Computed values

When F at a vacancy of Ru near Ru on Al's site in Ru2Al3 (I4/mmm) (replacing one 2a Al atom) is calculated with DFT (r2SCAN), the F offset from the closest perfect-lattice Ru site is 1.31 Å.